{"compound": "gaseous NiI2", "system": "name: nickel diiodide", "method": "CCSD(T)//ωB97X-D3(BJ)", "remark": "not checked against measurements; not a one-electron transition, so may not be a spectrum's first strong band; probably a little low, as the bonds to iodine come out too short", "VEA [eV]": 3.38, "vertical detachment energy of the anion [eV]": 3.45}
{"compound": "gaseous OsI3", "system": "name: osmium triiodide", "method": "B2GP-PLYP-D3(BJ)//ωB97X-D3(BJ)", "remark": "not checked against measurements; probably a little low, as the bonds to iodine come out too short", "VEA [eV]": 2.56, "vertical detachment energy of the anion [eV]": 3.49}
{"compound": "gaseous ZrO2", "system": "name: zirconium dioxide", "method": "B2GP-PLYP-D3(BJ)//ωB97X-D3(BJ)", "remark": "not checked against measurements", "VEA [eV]": 1.48, "adiabatic electron affinity (AEA) [eV]": 1.59, "vertical detachment energy of the anion [eV]": 1.58}
{"compound": "gaseous Ni(PF3)", "system": "name: (trifluorophosphine)nickel", "method": "r2SCAN-D4//ωB97X-D3(BJ)", "remark": "not checked against measurements", "VEA [eV]": 0.90, "adiabatic electron affinity (AEA) [eV]": 1.05, "vertical detachment energy of the anion [eV]": 1.14}
{"compound": "gaseous TiCl(NMe2)2", "system": "name: chlorobis(dimethylamido)titanium", "method": "ωB97M-V//ωB97X-D3(BJ)", "remark": "not checked against measurements; spin-contaminated", "VEA [eV]": 0.16}
{"compound": "gaseous Ir(PF3)", "system": "name: (trifluorophosphine)iridium", "method": "B2GP-PLYP-D3(BJ)//ωB97X-D3(BJ)", "remark": "not checked against measurements; includes a large, rough spin-orbit shift; spin-contaminated", "VEA [eV]": 1.20}
{"compound": "gaseous RuI3", "system": "name: ruthenium triiodide", "method": "r2SCAN-D4//ωB97X-D3(BJ)", "remark": "not checked against measurements; probably a little low, as the bonds to iodine come out too short", "VEA [eV]": 2.81, "vertical detachment energy of the anion [eV]": 3.58}
{"compound": "gaseous LaF3", "system": "name: lanthanum trifluoride", "method": "ωB97M-V//ωB97X-D3(BJ)", "remark": "not checked against measurements", "VEA [eV]": 0.63, "adiabatic electron affinity (AEA) [eV]": 0.70, "vertical detachment energy of the anion [eV]": 0.91}